Within vdW-DF, an atomically thin sheet of WMoO₆ in Pm (2 ML) is found to have a cleaving energy of 0.37 J/m^2.
An atomically thin sheet of 3R-molybdenum(IV) sulfide in R3m (3 ML) was studied in DFT (LDA), where its cleaving energy equals 0.22 J/m^2.
Within PBE+D3(BJ), an atomically thin sheet of Ga₂TeSe in P-3m1 (2 ML) is found to have a cleaving energy of 0.35 J/m^2.
An atomically thin sheet of InGaS₂ in R3m (4 ML) was studied in PET-OMAD-S+D3(BJ) (machine-learned potential), where its cleaving energy equals 0.48 J/m^2.
Within DFT (LDA), an atomically thin sheet of r-boron nitride (3 ML) is found to have a cleaving energy of 0.16 J/m^2.
Within PBE+D3(BJ), an atomically thin sheet of BiSbBr₆ in C2 (2 ML) is found to have a cleaving energy of 0.18 J/m^2.
Within PBE+D3(BJ), an atomically thin sheet of Bi₄SSe₅ in Pm (layer number N = 1) is found to have a cleaving energy of 0.39 J/m^2.
A sheet of SnCuO2 in P4mm (2 layers) was studied in DFT (LDA), where its cleaving energy equals 0.24 J/m^2.
Within PBE+D3(BJ), a sheet of Bi2Sb2Se3Te3 in C2/m (1 layer) is found to have a cleaving energy of 0.44 J/m^2.
Within PBE+D3(BJ), an atomically thin sheet of TlGaSSe in P3m1 (layer number N = 1) is found to have a cleaving energy of 0.33 J/m^2.
A sheet of H4SnN2F2 in C2/m (1 layer) was studied in r2SCAN+D3(BJ), where its cleaving energy equals 0.52 J/m^2.
Within PBE+D3(BJ), a sheet of 3R-MoSe2 in R3m (3 layers) is found to have a cleaving energy of 0.57 J/m^2.
An atomically thin sheet of 2H-stannic sulfide (2 ML) was studied in rVV10, where its cleaving energy equals 0.36 J/m^2.
An atomically thin sheet of α-germanium(II) sulfide (2 ML) was studied in optB88-vdW, where its cleaving energy equals 0.58 J/m^2.
A sheet of InSbSe3 in R3m (1 layer) was studied in PBE+D4, where its cleaving energy equals 0.39 J/m^2.
Within PBE+D3(BJ), a sheet of Ti2Sn3S10 in C2/m (1 layer) is found to have a cleaving energy of 0.37 J/m^2.
An atomically thin sheet of bulk Janus 3R-MoSSe (4 ML) was studied in DFT (LDA), where its cleaving energy equals 0.34 J/m^2.
A sheet of Bi3SbTe6 in Cm (2 layers) was studied in rev-vdW-DF2, where its cleaving energy equals 0.35 J/m^2.
Within PBE+D3(BJ), an atomically thin sheet of SiSSe in P3m1 (3 ML) is found to have a cleaving energy of 0.40 J/m^2.
Within PBE+D3(BJ), a sheet of MoReS2Te2 in Cm (2 layers) is found to have a cleaving energy of 0.71 J/m^2.
Within r2SCAN+D3(BJ), an atomically thin sheet of HfZr₂Se₆ in R-3 (layer number N = 1) is found to have a cleaving energy of 0.34 J/m^2.
Within DFT (LDA), an atomically thin sheet of TiSSe in P3m1 (3 ML) is found to have a cleaving energy of 0.31 J/m^2.
An atomically thin sheet of alpha-vanadia in Pmmn (layer number N = 1) was studied in PBE+D3(BJ), where its cleaving energy equals 0.41 J/m^2.
Within PBE+D3(BJ), a sheet of Sb2Se3 in Pnma (1 layer) is found to have a cleaving energy of 0.55 J/m^2.